Computed values

GAM gives Cu₂Al₉ in P2₁/c (+2.25% shear strain between [010] and [100]) a density of states within about 0.4 eV of the Fermi energy of 0.347 states/eV per atom. optB86b-vdW gives MnW₅ in Cmmm (spins ferromagnetic) a density of states within about 0.4 eV of the Fermi energy of 0.784 states/eV per atom, a spin polarisation near the Fermi level of 33.49 % and a maximum local spin moment of 1.348 μB. PBEsol gives Mo₂InGaO₈ in Imm2 (at 7.5 GPa) a density of states within about 0.4 eV of the Fermi energy of 0.385 states/eV per atom, a spin polarisation near the Fermi level of 34.00 % and a maximum local spin moment of 0.930 μB. SOGGA11 gives Nb₆Mo₅Co in Immm a density of states within about 0.4 eV of the Fermi energy of 0.696 states/eV per atom. PBEsol gives Cu₅Co₃Ni₆ in Cm a density of states within about 0.4 eV of the Fermi energy of 1.112 states/eV per atom, a spin polarisation near the Fermi level of -53.70 % and a maximum local spin moment of 1.654 μB. LDA gives WMnFeGa in P4₂22 a density of states within about 0.4 eV of the Fermi energy of 0.631 states/eV per atom. HSEsol gives Cu5Au5Sn2 in P2 (at 10 GPa) a density of states within about 0.4 eV of the Fermi energy of 0.218 states/eV per atom. PBEsol gives PuRuB₄ in Cmmm (+1% uniaxial strain along [010]) (remark: not the ground state) a density of states within about 0.4 eV of the Fermi energy of 0.872 states/eV per atom, a spin polarisation near the Fermi level of 69.24 %, a maximum local spin moment of 4.131 μB, an energy relative to the unstrained structure of 1.506 meV per atom and a uniaxial stress (tension positive) of 4.672 GPa.